DFT results

orthorhombic Co3Pt13 in Amm2, neutral vacancy on the cobalt sublattice (next to 2 Co and 10 Pt), supercell of 32 atoms / PBEsol+DMFT / largest persistent d-electron local moment in the paramagnet: 1.860 Bohr magnetons / largest instantaneous d-shell magnetic moment: 2.014 Bohr magnetons